Simulation summary

Formula & Symmetry & System & Method & Cell volume per atom [A^3/atom] \\
\hline
MoVIr2 & P4/mmm & - & optB88-vdW & 14.5 \\
Cd4SSeTe2 & I-42m & - & LDA & 29.5 \\
La4Ga4SeS & C2/m & - & r2SCAN+rVV10 & 25.0 \\
Ga7N2P2As3 & R3m & - & GFN1-xTB (tight binding) & 20.4 \\
NbTa2Mo & F-43m & - & rSCAN & 17.3 \\
Na2TiCrS4 & P2/m & - & r2SCAN & 18.3 \\
WRh & P4/mmm & - & LAK & 15.0 \\
HfIrRhNi & Pmmm & - & r2SCAN & 14.4 \\
CdInSbSe & R3m & - & SevenNet-l3i5 (machine-learned potential) & 33.6 \\
Nb3GaC2 & P63/mmc & - & r2SCAN & 13.3 \\
SrPd2In & P63/mmc & +1% axial strain in the [11-20] direction & PBEsol & 23.0 \\
In2Ga5P7 & R3m & - & HSEsol & 21.3 \\